Computed values

[GGA-PBE] GeSe (germanium(II) selenide), 2D sheet: computed band gap = 0.93 eV
[RPBE] orthorhombic WVO4 (Pmma, No. 51), non-spin-polarized: density of states within about 0.4 eV of the Fermi level = 0.583 states/eV per atom
[LDA] trigonal Nb2GeC (niobium germanium carbide) (P3m1, No. 156) (remark: without LO-TO splitting): top optical phonon = 634 cm⁻¹
[LDA] ZrS2 (zirconium disulphide), 2D sheet, uniaxially strained in-plane by +4.8%, normal to a shortest lattice vector: electron affinity = 5.42 eV